When the fluorine–fluorine complex (Fᵢ–Fᵢ) in GaN (charge -1, spin 1/2, about Cs symmetry, nucleus: Ga with 4 N at 1.92 to 1.95 Å, 4.02 Å from the atom with the most spin, mean of 2 alike) is calculated with PBEsol on HSE06 geometries, the quadrupole coupling eQVzz/h of ⁶⁹Ga is -4.36 MHz and the net spin on the atom (in its Voronoi cell) is 0.002 electrons.

We ran DD-PBE0 on HSE06 geometries on N on O's site next to a vacancy of Ga in beta-Ga2O3 [C2/m] (charge -1, spin 1/2, on the Ga site with 4 O at a mean 1.84 Å and the O site with 3 Ga at a mean 1.87 Å, about C1 symmetry, nucleus: Ga with 3 O at 1.83 to 1.88 Å and 1 N at 1.93 Å, 1.93 Å from the atom with the most spin) (remark: this charge is never the stable one) and found that its quadrupole coupling eQVzz/h of ⁶⁹Ga is 37.2 MHz and its net spin on the atom (in its Voronoi cell) is 0.005 electrons.